PBEsol gives cubic lutetium dihydride (-1% biaxial strain in the (001) plane) a density of states within about 0.2 eV of the Fermi level of 0.191 states/eV per atom, a mean Fermi velocity of 7.212 10⁵ m/s, an energy relative to the unstrained cell of 1.141 meV/atom and a mean in-plane stress, positive in tension of -1.545 GPa.
PET-OMat-S+D3(BJ) (machine-learned potential) predicts that TiSiC2 in No. 186 has a formation energy of -0.07 eV per atom.
PBE gives a free-standing 2D crystal of boron nitride (BN) (+1.2% uniaxial strain along a shortest lattice vector) a lowest optical phonon at the zone centre (negative if imaginary) of 805.6 cm⁻¹.
PBEsol gives TaZr2NbO8 in P-4m2 a calculated band gap of 0.00 eV.